First-principles data

harmonic transition-state theory on RPBE//rev-vdW-DF2 gives the decomposition of surface-bound Zn(C2H5)F to surface-bound Zn(C2H5) and fluorine adatom on Mo(110) (remark: no saddle, as the path falls straight to the products) a log10 of the backward rate constant in s⁻¹ (300 °C, per site at unit coverages) of 4.2 and a log10 of the reaction probability per collision from the gas (300 °C) of -0.1.

harmonic transition-state theory on r²SCAN+rVV10//rev-vdW-DF2 predicts that O* + HCl* → Cl* + OH* on Ru(0001) (remark: the same calculation in rev-vdW-DF2 missed its lab check on barriers) has a log10 of the backward rate constant in s⁻¹ (300 °C, per site at unit coverages) of 2.5.

harmonic transition-state theory on rev-vdW-DF2 gives the reaction COH* → OH* + C* on Si-terminated tetragonal MoSi2(112) (remark: this method missed its lab check on barriers; the surface itself rearranges) a log10 of the backward rate constant in s⁻¹ (300 °C, per site at unit coverages) of -5.1.

harmonic transition-state theory on RPBE//rev-vdW-DF2 predicts that the reaction C2* → 2 C* on Si/Ti-terminated C54-TiSi2(131) (axes a < b < c) (remark: the surface itself rearranges; the saddle has no imaginary mode on a rigid slab; a much lower path may exist) has a log10 of the backward rate constant in s⁻¹ (300 °C, per site at unit coverages) of 5.0.